Calculated properties

| Formula | Space group | System | Method | Mean electron mass [electron masses] |
|---|---|---|---|---|
| ScIn2GaO6 | R3 | uniaxially strained by +1% along [1-100] | LDA | 0.28 |